At the HSE06 ΔSCF level, a Si atom (bonded to 2 Si at 2.35 to 2.48 Å and 1 Ge at 2.40 Å; 2.1 Å from the defect's centre; 6.3 Å into the Si0.5Ge0.5 from the interface) at a Ge vacancy (charge 0; 4.9 Å into the Si0.5Ge0.5 from the interface) in a stack of Si0.5Ge0.5 biaxially strained to match the underlying Si(001) substrate (remark: atoms' shifts narrowly missed their lab check; one small model of the interface; the frozen core made Si's shifts 12% too large in test molecules) shows a Si 2p chemical shift relative to the same atom in the absence of the defect of 0.02 eV. At the LAK on r2SCAN geometries level, an O atom (neighbours Ga at 1.88 Å (which has 4 O), Zn at 1.97 Å (4 O), In at 2.22 Å (6 O), Ga at 2.26 Å (5 O); 3.1 Å from the defect) at an O vacancy holding two H (charge 0; as two H on metals; the missing O was bonded to 2 Ga and 2 Zn; nearest metals Zn at 1.9 Å, Ga at 2.0 Å, Ga at 2.1 Å, Zn at 2.4 Å and Zn at 3.4 Å) in amorphous multicomponent oxide with In, Ga and Zn cations in a mole ratio of 1:3:2 (remark: such values missed their lab check; a learned potential made the glass) shows a ¹⁷O quadrupole coupling C_Q (eQV_zz/h) of -3.14 MHz and an EFG asymmetry parameter η of 0.73. At the B3LYP-D4/C-PCM with 12 explicit outer waters level, aqueous [Cd(C2H4NO2)(OH)(H2O)3] (octahedral, singlet, ligand bound by 1 amine N and 1 carboxyl O; ligand, in any protonation state: glycinate) shows a mean length of the Cd–N bonds to the ligand's amine donors of 2.306 angstrom, an avg. d(Cd–O_carboxyl) of 2.423 angstrom, a mean bond length ⟨Cd–OH⟩ of 2.196 angstrom, an average Cd–O_w bond distance of 2.429 angstrom, a number of H-bonds donated by the solute to the outer waters of 9 and a total number of HBs accepted from the outer solvating waters of 6. According to r2SCAN+rVV10 with HSE06 band edges, arsenic replacing selenium (As_Se) in antimonselite (Sb2Se3) (Wyckoff 4c, CN = 5 (Sb), d_avg = 3.00 Å) (remark: an unsure finite-size correction; this method missed its lab check) has a charge-state transition level (+5/−1) referenced to the VBM of 0.42 eV and a charge-state transition level (+5/−1) under the CBM of 0.99 eV. According to r2SCAN+rVV10, HfO2:(Si,Ce) in the polar Pca2₁ phase, on 3.12% and 3.12% of cation sites respectively (0 GPa, Hf30SiCeO64 quasirandom supercell, single configuration) has an ECN of Si of 5.6, a mean bond length at Si sites of 1.839 angstrom, an ECN of Hf of 6.6, a mean bond length at Hf sites of 2.126 angstrom, an ECN of Ce of 6.7 and a mean bond length at Ce sites of 2.255 angstrom. According to RPBE//rev-vdW-DF2, the W(C6H6)2 adsorbate on W(110) (remark: the same calculation in rev-vdW-DF2 missed its lab check) has an E_ads (negative if bound) of -0.03 eV. At the LAK on r2SCAN geometries level, an O atom (bonded to 1 In and 2 Ga at 1.84 to 2.09 Å) in amorphous multicomponent oxide with In, Ga and Zn cations in a mole ratio of 1:4:1 (undefected host, quenched structure no. 4) (remark: such values missed their lab check; a learned potential made the glass) shows a ¹⁷O quadrupole coupling C_Q (eQV_zz/h) of 4.94 MHz. At the DFT-r2SCAN level, a Zn atom (bonded to 5 O; to 4 O without the defect; 3.98 Å from the defect) at an O vacancy (charge +2; the missing O was bonded to 4 Zn; nearest metals Zn at 1.9 Å, Zn at 2.0 Å, Zn at 2.2 Å, Zn at 2.5 Å and Zn at 3.4 Å) in amorphous multicomponent oxide with In, Ga and Zn cations in a mole ratio of 1:1:4 (remark: such values missed their lab check; a learned potential made the glass; includes a lasting rearrangement of the glass) shows a QCC C_Q for Zn-67 of 14.1 MHz and an EFG asymmetry parameter η of 0.66. According to RPBE, grain boundary diffusion of Si along the Σ3(111)[1-10] symmetric tilt boundary of fcc Ir (remark: the same calculation in r2SCAN missed its lab check) has an energy penalty for substitutional occupancy by Si relative to its most stable state there of 0.00 eV and a relative energy of the substitutional Si–vacancy pair on Ir sites, referenced to the most stable Si state there of 1.12 eV. At the DFT-r2SCAN level, MoSi2 (P6222) (C40 structure, (0001)[01-10] shear, all other stress components relaxed) (remark: this method missed its lab check; treated as a metal, though r2SCAN gives it a small gap) shows a theoretical shear strength at the first true-stress peak of 27.4 GPa and a ratio of ideal shear strength to shear modulus of 0.175. At the CCSD(T)//ωB97X-D3(BJ) level, the homogeneous gas-phase protolytic reaction between VCl4 and H2O2 producing V(OOH)Cl3 and HCl (remark: the same calculation in ωB97M-V missed its lab check on transition metals' reaction enthalpies) shows an enthalpy change from reactants to products at 298 K of -22.4 kJ/mol. At the PBE0-D3(BJ)//ωB97X-D3(BJ) level, the gas-phase dissociative electron attachment e⁻ + Hf(allyl)(NMe2)3 → Hf(allyl)(NMe2)2⁻ + NMe2 (remark: not checked against measurements) shows a 0 K thermochemical threshold energy of 3.00 eV.